Calculated properties

Formula; System; Method; Remark; Adsorption energy (negative if bound) [eV]
HCOOH(ad) on a Mo(110) slab preloaded with 2.3 C5H4Et groups per nm²; cell cross-section 1.75 nm^2; r²SCAN+rVV10//rev-vdW-DF2; the same calculation in rev-vdW-DF2 missed its lab check on clean surfaces; -1.71
N2O adsorbed on the MeCp-precovered Ru(0001) surface (1.9 MeCp/nm²); cell cross-section 1.59 nm^2; r²SCAN+rVV10//rev-vdW-DF2; the same calculation in rev-vdW-DF2 missed its lab check on clean surfaces; -1.60
HCHO adsorbed on Rh(111) precovered with 1.9 (EtCp) per nm²; 1.57 nm² cell; r²SCAN+rVV10//rev-vdW-DF2; "the same calculation in rev-vdW-DF2 missed its lab check on clean surfaces; the slab's lower magnetic state isn't used"; -1.26
N2H4(ad) on an Ir(111) slab preloaded with 1.2 C5H4Et groups per nm²; cell cross-section 1.61 nm^2; rev-vdW-DF2; this method missed its lab check on clean surfaces; -1.40